r2SCAN+rVV10 run on monoclinic Sc₂S₅ [C2/c, No. 15] finished: E_form = -1.52 eV per atom
r2SCAN run on NaRuSiO5 [C2/c] finished: E_form = -2.01 eV per atom
r2SCAN+U run on LaMnF6 [P21/c] finished: E_form = -3.62 eV per atom
r2SCAN run on W2N3 [Cm] finished: E_form = -0.56 eV per atom
r2SCAN run on orthorhombic ErFe₃N₄ [Cmc2₁, No. 36] finished: E_form = -0.54 eV per atom
r2SCAN run on Bi2O3 [R-3] finished: E_form = -1.11 eV per atom; vs lab value: Bi2O3 (P21/c): formation enthalpy = -573.9 kJ/mol, or -1.19 eV/atom
r2SCAN run on monoclinic CsK₂Si₂NH₄F₂₀ [P2₁, No. 4] finished: E_form = -2.35 eV per atom
r2SCAN run on Ti3B [Pmn21] finished: E_form = -0.43 eV per atom